{"compound": "LaB2C2", "space_group": "I4/mcm", "system": "at the lattice parameters of YB2C2", "method": "DFT (r2SCAN)", "avg. NN distance rNN [angstrom]": 1.758, "mean La-site bond distance (CN = 16) [angstrom]": 2.717}